{"compound": "uncovered (111) face of copper", "system": "Mo atom (bonded to 4 N) of intact adsorbed Mo(NtBu)2(NMe2)2, coverage 0.67 per nm²", "method": "r²SCAN ΔSCF on r²SCAN+rVV10 geometries", "remark": "its lab check passed, but had no case like this; its calibration, in a metal, may not carry over; less sure for a transition metal in a compound", "binding energy of the Mo 3d5/2 photoemission line (zero at the Fermi level, calibrated using one measured line) [eV]": 229.83}
{"compound": "uncovered (110) face of molybdenum", "system": "surface Mo atom (bonded to 10 Mo, and to 2 C of the adsorbate; 0.1 Å above the adsorbate-free surface's top heavy atom; one of 3 alike) beside the adsorbed product of the step CoCp2 → Co(C5H5)* + C5H5*, coverage 0.89 per nm²", "method": "PBEsol ΔSCF on r²SCAN+rVV10 geometries", "remark": "its lab check passed, but had no case like this; the product may have lower forms", "binding energy of the Mo 3d5/2 photoemission line (zero at the Fermi level, calibrated using one measured line) [eV]": 227.81, "XPS chemical shift of Mo 3d5/2 from the substrate component [eV]": -0.08}
{"compound": "(111) face of germanium whose topmost atoms each carry a single hydrogen atom", "system": "Mo atom (in ClMoO2; bonded to 2 O and Cl, and to Ge of the surface) of the adsorbed product of the step Ge-H* + MoO2Cl2 → Ge-MoO2Cl* + HCl, coverage 0.80 per nm²", "method": "HSE06 ΔSCF on r²SCAN+rVV10 geometries", "remark": "its lab check passed, but had no case like this; its calibration, in a metal, may not carry over; the product may have lower forms; less sure, as electrons probably drifted into a level that the hole pulls down; less sure for a transition metal in a compound", "binding energy Eb of the molybdenum 3d5/2 level with respect to the vacuum level of the surface without adsorbates (calibrated to one measured line) [eV]": 235.95}